With r2SCAN+rVV10, we obtain for a surface Ru atom (bonded to O and 9 Ru, and to C of the adsorbate; 1.1 Å below the adsorbate-free surface's top heavy atom) beside the adsorbed product of the step RuCp2 → C10H9Ru* + H* (RuCp2 dissociates at a C-H bond of a ring) on Ru(0001) with a quarter monolayer of atomic oxygen adsorbed at hcp hollows in a (2×2) arrangement (0.99 nm⁻² coverage) (remark: the product may have lower forms) a Ru-O bond distance of 2.03 Å, a shortest Ru-Ru bond distance of 2.59 Å, a length of the longest ruthenium–ruthenium bond of 2.87 Å and a Ru–C bond length to the adsorbate of 2.32 Å.